r2SCAN + spin-orbit coupling gives mobile holes (h⁺) in MgCaSrSbP in Cmc21 (remark: The undoped crystal's own electrons and holes change the coefficient by 10 μV/K or more up to 10¹⁸ per cm³ at 900 K, and the second set's often at heavier doping and lower temperature too. Those values hang on the gap, and on giving electrons and holes the same relaxation time. r2SCAN usually makes a gap too narrow. HSE06 gives these bands a gap of 1.39 eV) a S (600 K, doping 1e+18 cm⁻³) of 592 μV/K, a S (600 K, doping 1e+19 cm⁻³) of 394 μV/K, a S (600 K, doping 1e+20 cm⁻³) of 207 μV/K and a S (600 K, doping 1e+21 cm⁻³) of 71 μV/K.

r2SCAN+rVV10 predicts that radium iron selenide (RaFe2Se3) in Pm (remark: has imaginary modes) has a minimum phonon frequency (negative if imaginary) of -9 1/cm, a maximum phonon wavenumber of 301 1/cm and a maximum ωLO(Γ) of 298 1/cm.